Simulation summary

With r2SCAN+rVV10, we obtain for the Te_Se substitution with a neighbouring V_Se on the far side of free-standing 1L 2H-WSe2 (remark: not checked against measurements) a formation energy in the 0 charge state from solid Te and solid Se of 3.86 eV. Calculations on the reaction Sn-O + CH3OH → Sn-OCH3 + H-O of one molecule with one Sn-O bond in a-SnO2 (at one 2.09 Å bond selected for low product energy, attacked Sn coordinated by 6 O, leaving O by 3 Sn, Sn–O–Sn angles of 106° and 124° to the breaking bond) with rev-vdW-DF2 on r2SCAN+rVV10 geometries (remark: barely checked against measurements; a learned potential made the glass; probably about 0.2 eV too low, to judge by coupled cluster on molecules; the search is unsure in glasses with a metal; a higher saddle may lie on the way) yield a TS energy (relative to the isolated molecule and bare glass) of 1.92 eV. With PBEsol ΔSCF on r2SCAN+rVV10 geometries, we obtain for an O atom (in C11H20O2; bonded to H and C; donating an H bond to O) of reacted 2,2,6,6-tetramethyl-3,5-heptanedione (enol) (inserted into a surface Si-N bond) on Si3N4 (amorphous, 4.3 NH2 + 4.3 NH per nm²) (surface coverage 0.43 nm⁻²) (remark: not checked against measurements; one small patch, and a learned potential made the glass; the surface is metastable, as it has a lower form; other products may be lower) a core-level O 1s binding-energy shift (relative to O bonded to H and C in gaseous Hthd) of -1.55 eV. With DFT (LDA), we obtain for rutile TiO2 with 1 Lu for Ti and 1 interstitial H in 16 formula units (lowest arrangement found, stress-free, space group P1, the ideal rutile cell's axes a ≤ b, single domain at 0 K and fixed strain) (remark: the same calculation in r2SCAN+rVV10 missed its lab check; the rutile cell can't hold a distortion that may lower it; the cell is polar, so this may be a frozen ferroelectric's response; undoped rutile TiO2 comes out much too soft) a min. principal dielectric constant (static) of 127, a middle principal value of the diagonalised static permittivity tensor of 157 and a largest principal zero-frequency dielectric constant of 268.